Crystal, Space group, Case, Theory, Remark, Result
CrGeTe3, R-3, -, r²SCAN+rVV10, -, calculated least direct gap 1.01 eV
calcium tin oxide Ca9Sn3O2, P-3m1, -, r²SCAN+rVV10, -, shear modulus 44 GPa; Young's modulus 102 GPa
erbium uranium telluride ErUTe4, Imm2, -, r²SCAN+rVV10, -, bulk modulus 51 GPa
tantalum vanadium rhenium sulfide TaVReS6, P1, -, r²SCAN+rVV10, -, shear modulus 37 GPa; Young's modulus 92 GPa
Ca2InOsO6, P21/c, -, r2SCAN meta-GGA, -, density 6.53 g/cm³; energy above competing phases 0 meV/atom; cohesive energy 5.42 eV/atom
Fe-Co-In compound Fe2Co2In, R-3m, -, r2SCAN meta-GGA, -, bulk modulus 153 GPa
iron titanium telluride FeTiTe, F-43m, -, r²SCAN+rVV10, -, shear modulus 85 GPa; Young's modulus 217 GPa
yttrium manganese tungsten oxide YMnW2O8, P-1, -, r²SCAN+U, -, shear modulus 52 GPa; Young's modulus 139 GPa
calcium aluminum oxide CaAl2O4, Cmcm, -, "r²SCAN, under hydrostatic pressure", -, bulk modulus under hydrostatic pressure 199 GPa
K2CuCl5, I4mm, (101) surface, r²SCAN+rVV10, -, surface energy 0.21 J/m²
tetragonal rutile SnO2, -, Co(i) defect, "r²SCAN, against HSE06's band edges", -, "defect's deepest level, from the nearer band edge 1.23 eV"
potassium beryllium oxide K6BeO4, P6_3mc, (0001) surface, r²SCAN+rVV10, perhaps lowered by a distortion, surface energy 0.32 J/m²
Y-Ag-Sn compound YAgSn, P-62m, -, r2SCAN meta-GGA, -, bulk modulus 78 GPa
Ta2AlC MAX phase, P63/mmc, "(0001) surface, sites: 2", "RPA, on RPBE's structures", -, adsorption energy of CO in the RPA -2.18 eV
H14SiC4N2F6, P-1, -, DD-r²SCANH, -, calculated band gap 12.06 eV
Cs2CdTe2, Ibam, (010) surface, r²SCAN+rVV10, -, ionization potential 3.75 eV